{"formula": "Cu₂MgIn₂S₅", "sg": "Cm", "case": "p-type carriers", "xc": "r²SCAN with spin–orbit coupling", "remark": "The undoped crystal's own electrons and holes change the coefficient by 10 μV/K or more up to 10¹⁹ per cm³ at 600 K and up to 10¹⁹ at 900 K, and the second set's often at heavier doping and lower temperature too. Those values, of which some even have their sign reversed, hang on the gap, and on giving electrons and holes the same relaxation time. r2SCAN usually makes a gap too narrow. HSE06 gives these bands a gap of 1.26 eV", "max. power factor/τ (T = 300 K) [×10¹⁰ W/(m K² s)]": 7.5, "max. power factor/τ (T = 600 K) [×10¹⁰ W/(m K² s)]": 14, "max. power factor/τ (T = 900 K) [×10¹⁰ W/(m K² s)]": 20}